First-principles data

Compound & Space group & Method & Remark & Result \\
\hline
tetragonal Ag$_3$Ga$_2$AlSe$_6$ & I-4, tetragonal & DFT-HSE06 & doubtful: it includes the strain energy of another functional's geometry & E$_{form}$ -0.65 eV/atom \\
Sc3PdGaSn & I4/mmm & SevenNet-l3i5 (machine-learned potential) & - & transverse acoustic velocity v$_T$ in polycrystalline form 1.672 km s⁻¹; elastic-constant Debye temperature T$_D$ 207.1 K \\